Task: estimate the ωB97X-D3(BJ) result for gaseous SiH2⁻ (doublet, anion of: silylene).
Answer: charge on the Si atom from Hirshfeld population analysis (HPA) -0.64 e, Hirshfeld (stockholder) charge of each H atom -0.18 e, Si Hirshfeld spin population 0.92 and spin population (Hirshfeld) of each hydrogen atom 0.04

Q: What does a collision-limit estimate on ωB97M-V//PBE0-D3(BJ) with Lindemann falloff give for the gas-phase reaction Al(EtCp)I2 → Al(cyclo[C(CH2)CHCHCHCH])I2 + CH3 (remark: not checked against measurements)?
A: The upper bound on the rate constant as log10(k/s⁻¹), 300 °C, 100 Pa N2 is -11.8.

Q: What does DFT (LDA) give for Ce:Hf0.5Zr0.5O2 in the antipolar Pbca phase, 6.25 cation% Ce (+2% biaxial strain relative to the polar phase's (111) plane, lowest-energy orientation for this phase, one Hf15Zr15Ce2O64 SQS cell) (remark: not checked against measurements)?
A: The relative energy with respect to the ferroelectric Pca2_1 film is -8.5 meV per formula unit.

Task: estimate the RPBE//r2SCAN+rVV10 result for the reaction O-H* + Ta(NtBu)(NEt2)3 → O-Ta(NtBu)(NEt2)2* + HNEt2 (first ligand exchange) on amorphous InGaZnO4 surface bearing 6.9 OH groups per nm² (cell cross-section 1.16 nm² parallel to the surface) (remark: r2SCAN+rVV10 missed its lab check on barriers; crowded by its periodic images; one patch of a glass that a learned potential made).
Answer: barrier height referenced to the adsorbed state 0.84 eV, ETS relative to separated reactants 1.97 eV and reverse barrier from the adsorbed products 0.42 eV

Q: What does rev-vdW-DF2 give for CoP2 [P21/c] (remark: not checked against measurements)?
A: The harmonic Gibbs free energy of formation at 200 °C from solid Co and black phosphorus is -0.552 eV/atom, the harmonic Gibbs free energy of formation at 300 °C from solid Co and black phosphorus is -0.545 eV/atom and the harmonic Gibbs free energy of formation at 400 °C from solid Co and black phosphorus is -0.538 eV/atom.

Task: estimate the LAK on r2SCAN geometries result for 4H-SiC (P63mc) with Ga on 2.08% of the C sites (1.0×10²¹ cm⁻³) (periodic array of neutral dopants, site beside 4 Si (hexagonal), at the undoped r2SCAN lattice, site symmetry 3m, no spin-orbit coupling) (remark: not checked against measurements; another form is close in energy, and other methods may prefer it).
Answer: band velocity relative to the undoped band's (corrected for the array's band folding, valence band, at the level that one hole per dopant would reach) 0.78, Bloch character retained by the unfolded valence band at the energy to which one hole per dopant would empty it 73 %, share of the band on Ga (valence band, at the level that one hole per dopant would reach) 1.1 % and share of the band on the replaced atom before doping (valence band, at the level that one hole per dopant would reach) 1.6 %

Q: What does r2SCAN + a Boltzmann size-effect model give for Ca2MgPt2 [Immm] ((100) top surface, current in that plane and perpendicular to [010], single crystal with fully diffuse surfaces) (remark: not checked against measurements; its bulk resistivity comes from a calculation that missed its lab check)?
A: The 295 K resistivity of a 5 nm-thick film is 22.1 μΩ-cm, the 295 K resistivity of a 10 nm-thick film is 17.9 μΩ-cm and the 295 K resistivity of a 20 nm-thick film is 15.3 μΩ-cm.

Q: What does HSE06 ΔSCF on r2SCAN+rVV10 geometries give for a C atom (in C12H33HfN4; bonded to 3 H and N; 1.6 Å above the adsorbate-free surface's top heavy atom; one of 2 alike) of reacted Hf(NEtMe)4 (turned into C12H33HfN4 (with H from the slab, on O)) on α-quartz SiO2(0001) surface at a geminal hydroxyl coverage of 9.7 nm⁻² (areal coverage of 0.70 per square nanometer) (remark: not checked against measurements; other products may be lower)?
A: The C 1s binding energy shift vs. C bound to 3 H and N in gaseous TEMAH is -0.59 eV.

Q: What does transition-state theory on rev-vdW-DF2//r2SCAN+rVV10 give for the reaction MoO2Br2 → MoOBr2* + O* on bare C54-TiSi2(001) (1.57 nm² cell, gas at 10 Pa) (remark: this method missed its lab check on sticking probabilities; a higher saddle may lie on the way; includes a rearrangement of the surface; its electronic state is in doubt; other bonds change too; the slab has a lower form; with estimated vibrations)?
A: The log10 of the first-order rate constant for reaction of the adsorbed species, in s⁻¹, at 250 °C is 9.7.

Task: estimate the DFT-r2SCAN result for a Ga atom (bonded to 5 O at 1.89 to 2.04 Å) in amorphous In-Ga-Zn oxide (In:Ga:Zn = 10:1:1) (defect-free, quenched sample 3) (remark: such values missed their lab check; a learned potential made the glass).
Answer: ⁷¹Ga quadrupole coupling constant (C_Q) -9.1 MHz and ηQ 0.31

Q: What does r2SCAN with HSE06 band edges give for an arsenic interstitial defect (As_i) in MgAl2O4 spinel [Fd-3m] (using elemental reference phases for the atomic chemical potentials) (remark: a lower state may be missing; not checked against measurements)?
A: The formation energy ΔEf with the Fermi level at the center of the bandgap is 8.54 eV and the equilibrium charge state for a mid-gap Fermi level is 2 e.

Q: What does rev-vdW-DF2 give for an adlayer of atomic H on Al-terminated γ-TiAl(110) (1.37 nm² cell)?
A: The electron work function at a surface coverage of 13.1 nm⁻² is 5.22 eV, the layer-averaged Bader charge of the adsorbates at a surface density of 13.1 nm⁻² is -0.78 e, the electron work function at a surface coverage of 17.5 nm⁻² is 5.29 eV, the layer-averaged Bader charge of the adsorbates at a surface density of 17.5 nm⁻² is -0.76 e, the electron work function at a surface coverage of 21.9 nm⁻² is 5.58 eV and the layer-averaged Bader charge of the adsorbates at a surface density of 21.9 nm⁻² is -0.75 e.

Q: What does r2SCAN+rVV10 give for HNEtMe adsorbed on bare α-Al2O3(0001) (undissociated, 0.73 molecules/nm²)?
A: The Bader charge on the adsorbate (net, positive for electron loss) is 0.02 e and the vacuum level shift upon adsorption is -0.70 eV.

Task: estimate the optB88-vdW//rev-vdW-DF2 result for Ir(cyclo[C(CHCH3)CHCHCHCH])(cod) adsorbed on Si-terminated IrSi(011) (axes b < a < c) (cod: 1,5-cyclooctadiene) (remark: the same calculation in rev-vdW-DF2 missed its lab check; some starts fell apart, so it may be short-lived).
Answer: formation energy relative to Ir(s), CH4(g) and H2(g) 13.27 eV

Task: estimate the PBE0-D3(BJ)//ωB97X-D3(BJ) result for the gas-phase dissociative electron attachment e⁻ + SiMe3(CF3) → SiMe3⁻ + CF3 (remark: not checked against measurements).
Answer: thermochemical onset at 0 K 3.05 eV

Task: estimate the HSE06 (partly with r2SCAN force constants) + T-matrix and Boltzmann transport result for As on O's site in α-Ga2O3 [R-3c] (charge -1, no free-carrier scattering, averaged over directions) (remark: the same calculation in r2SCAN missed its lab check on dopants that give free carriers; the defect's scattering is probably a little low).
Answer: phonon thermal conductivity at 300 K and a defect density of 1 × 10¹⁷ cm⁻³ 14.7 W m⁻¹ K⁻¹, lattice component of the thermal conductivity at 300 K with 1 × 10¹⁸ defects per cm³ 14.6 W m⁻¹ K⁻¹, kL (300 K, defect conc. 1e19 cm⁻³) 13.8 W m⁻¹ K⁻¹, phonon thermal conductivity at 300 K and a defect density of 1 × 10²⁰ cm⁻³ 10.3 W m⁻¹ K⁻¹ and 300 K lattice thermal conductivity at a defect density of 1E21 cm-3 5.11 W m⁻¹ K⁻¹

Q: What does rev-vdW-DF2 give for one Sb atom on free-standing monolayer 1H-TaS2 with one Ta vacancy (where it lands)?
A: The net Bader charge of Sb is 1.07 e, the local magnetic moment on the Sb atom from Hirshfeld partitioning is 0.00 μ_B, the net spin moment is 0 μ_B and the shortest Sb–S distance d_min is 2.48 Å.

Q: What does binary-encounter-Bethe (BEB) theory on Hartree-Fock orbitals with an ωB97M-V threshold give for gaseous PHCl2 (name: dichlorophosphine) (remark: not checked against measurements)?
A: The maximum total EI cross section is 9.75 Å² and the electron energy at the ionization cross section maximum is 68 eV.

Q: What does ωB97M-V//ωB97X-D3(BJ) give for dissociative ionization of gaseous CF3CH2CHF2 into CHF2CHCF3 + H⁺ + 2 e⁻ by electron impact (parent molecule: 1,1,1,3,3-pentafluoropropane)?
A: The thermochemical onset at 0 K is 17.89 eV.

Q: What does LDA + Landauer transport give for Co-decorated Σ11 (113)[1-10] STGB of FCC Cu (replacing Cu, 1.18 solute atoms per nm²) (remark: the same calculation in r2SCAN missed its lab check on pure metals' clean boundaries; the solute hardly binds there; the solute's site lies off the boundary plane; the functionals differ widely on the added resistance; what a magnetic solute adds depends strongly on the functional; may not be converged)?
A: The segregation-induced change in GB specific resistance is 0.091 fΩ m², the areal resistance is 0.154 fΩ m², the R̄ is 14.9 % and the ballistic Landauer conductance per unit area is 0.9670 ×10¹⁵ S/m².

Q: What does r2SCAN+rVV10 give for zinc blende AlN doped with 8.33% Yb on the cation sites (no applied stress, one SQS realization with cell contents Al44Yb4N48) (remark: not checked against measurements)?
A: The relative energy with respect to the wurtzite phase is 60.5 meV per formula unit.

Q: What does DFT-r2SCAN give for an In atom (bonded to 6 O; 3.30 Å from the defect) at an O vacancy holding two H (charge 0; as two H on metals; the missing O was bonded to 1 In and 2 Ga; nearest metals Ga at 1.8 Å, In at 2.1 Å, Ga at 2.9 Å, Ga at 3.0 Å and Ga at 3.3 Å) in amorphous In-Ga-O with In:Ga = 1:1 (remark: not checked against measurements; a learned potential made the glass; includes a lasting rearrangement of the glass; with the core hole its sign may differ)?
A: The initial-state ΔBE(In 1s) vs. the In mean in the defect-free film is -0.41 eV and the In 1s BE shift (initial state only, same atom, defective minus pristine) is -0.50 eV.

Task: estimate the rev-vdW-DF2 result for the Langmuir–Hinshelwood step MoO2Cl2* + Si* → MoO2Cl* + SiCl* on the (110) surface of Mo precovered with 16.9 Si per nm² (1.12 nm² of surface per periodic cell) (remark: this method missed its lab check on clean surfaces' barriers; the clean surface's value is doubtful).
Answer: coverage-induced shift of the transition-state energy from its clean-surface value, both relative to the gas phase 3.79 eV

Q: What does RPBE//r2SCAN+rVV10 give for an inhibitor layer of benzotriazole (bound by benzotriazole → C6H5N3*) on bare W(110) slab (cell footprint 1.48 nm²) (remark: r2SCAN+rVV10 missed its lab check on layers' densities and losses; sensitive to the site)?
A: The saturated surface coverage, with filling stopped when sites run out or the energy gain per further molecule is more than 2.0 eV below that of the first is 2.0 molecules per nm².

Q: What does DFT-HSE06 give for SrSn [Cmcm] (relaxed using the r2SCAN functional, c the shortest axis and b the longest)?
A: The G/A (ballistic) across (001) is 0.220 ×10¹⁵ S/m², the G/A (ballistic) across (100) is 0.171 ×10¹⁵ S/m², the G/A (ballistic) across (010) is 0.112 ×10¹⁵ S/m², the G/A (ballistic) across (110) is 0.170 ×10¹⁵ S/m², the G/A (ballistic) across (101) is 0.206 ×10¹⁵ S/m² and the G/A (ballistic) across (011) is 0.210 ×10¹⁵ S/m².

Task: estimate the a collision-limit estimate on r2SCAN-D4//PBE0-D3(BJ) result for the gas-phase reaction SF4 → SF3 + F (remark: not checked against measurements).
Answer: log10 k∞ (s⁻¹), upper bound, 200 °C -24.2, log10 k∞ (s⁻¹), upper bound, 300 °C -16.8 and log10 k∞ (s⁻¹), upper bound, 400 °C -11.6

Task: estimate the PBE0-D3(BJ) result for gaseous MoO2H2.
Answer: dipole moment μ 2.28 D, energy of the highest occupied molecular orbital -9.55 eV, calculated HOMO/LUMO gap, ΔEH-L 5.86 eV, zero point energy 52.9 kJ mol⁻¹, standard absolute molar entropy, 298 K 274 J/(mol K) and harmonic ν̃ of the most intense IR band 1922 cm⁻¹

Q: What does r2SCAN+rVV10 give for polar orthorhombic (Pca21) ZrO2 with Tm on 12.5% of the cation sites and compensating vacancies on 3.12% of the O sites (stress-free, one quasi-random Zr28Tm4O62 cell, single domain, axis 1 the long one and 3 along the polarization as counted from fluorite) (remark: not checked against measurements)?
A: The piezo coefficient d31 is 1.8 pm/V, the piezo coefficient d32 is -2.9 pm/V, the piezo coefficient d15 is 2.3 pm/V and the piezo coefficient d24 is 15.0 pm/V.

Q: What does DFT-r2SCAN give for an O atom (bonded to 2 In and 2 Zn; 3.49 Å from the defect) at interstitial H (charge +1; as a hydroxyl; nearest metals Zn at 2.5 Å, In at 2.6 Å, Ga at 2.6 Å, In at 3.3 Å and Ga at 3.4 Å) in amorphous InGaZnO_x (In/Ga/Zn molar ratio 4/2/3) (remark: such values missed their lab check; a learned potential made the glass; includes a lasting rearrangement of the glass)?
A: The oxygen-17 quadrupolar coupling C_Q is 1.32 MHz and the ηQ is 0.57.

Task: estimate the harmonic transition-state theory on rev-vdW-DF2 result for the splitting of adsorbed SiBrCl3 into adsorbed SiBrCl2 and one chlorine adatom on the silicon-terminated (210) face of TiSi (axis lengths b < c < a) (remark: this method missed its lab check on barriers).
Answer: lg(k_fwd/s⁻¹) at 200 °C 8.2, lg(k_fwd/s⁻¹) at 300 °C 8.9, lg(k_fwd/s⁻¹) at 400 °C 9.4, log10 of the reverse rate constant in s⁻¹ at 300 °C, per site at unit coverages -7.2 and log10 of the reaction probability per gas-surface collision at 300 °C -2.2

Task: estimate the DFT-r2SCAN result for wurtzite AlN doped with Zr (6.25% of cation sites), charge-compensated by cation vacancies (2.08% of cation sites) ((0001) film, εxx = εyy = -1%, single SQS cell (Al44Zr3N48), single ferroelectric domain) (remark: not checked against measurements).
Answer: piezoelectric stress constant e33 1.99 C/m2, piezoelectric stress constant e31 -0.67 C/m2, piezoelectric stress constant e15 -0.34 C/m2 and clamped-film piezoelectric coefficient e31,f -1.33 C/m2

Task: estimate the LDA + Kubo-Greenwood on PBEsol geometries result for randomly distributed substitutional O on C sites in TaC [Fm-3m] (C-site fraction 6%, overall site fraction 2.9/100, no phonons, direction-averaged) (remark: not checked against measurements).
Answer: residual resistivity ρ0 29.9 μΩ-cm and concentration-normalised residual resistivity of the defects 10 μΩ cm per % of sites